{"compound": "MoCrO6", "space_group": "#38", "system": "constrained to the WMoO6 lattice", "method": "rev-vdW-DF2", "remark": "doubtful", "average nearest-neighbor distance [angstrom]": 1.773, "mean distance d_avg of the 5 nearest atoms from the Cr site [angstrom]": 1.846}
{"compound": "ZrSi5C6", "space_group": "#156", "method": "DFT (PBE)", "remark": "doubtful", "hole effective mass (harmonic mean over directions) [m_0]": 0.544}
{"compound": "ZnPbS2", "space_group": "#166", "method": "PET-OMat-S (machine-learned potential)", "E_form [eV per atom]": -0.47}
{"compound": "ordered Mg0.25Zn0.75O", "space_group": "#121", "system": "+2.4% equibiaxial strain in (001), other strain components zero", "method": "DFT (PBEsol)", "elastic strain energy [meV/atom]": 10.11, "mean in-plane stress (negative in compression) [GPa]": 6.371}
{"compound": "LaNbO4", "space_group": "P2/c", "method": "DFT (PBEsol)", "Debye temperature (elastic) [K]": 434.1}
{"compound": "Al3GaZn6O12", "space_group": "#8", "system": "under biaxial strain of -1% in the (001) plane", "method": "DFT (r2SCAN)", "longest Al bond length in the first coordination shell [angstrom]": 2.051, "out-of-plane strain normal to (001) [%]": 1.210}
{"compound": "BiRuAl2O6", "space_group": "R3", "method": "DFT (PBEsol)", "density of electronic states g(E) within roughly 0.2 eV on either side of the Fermi level [states/eV per atom]": 0.429, "spin polarization P close to the Fermi level [%]": -93.98, "highest spin magnetic moment among all atomic sites [μ_B]": 0.794}
{"compound": "Pd2LaP2", "space_group": "#139", "system": "under biaxial strain of +2.4% in the (001) plane", "method": "DFT (PBEsol)", "calculated E_g [eV]": 0.00}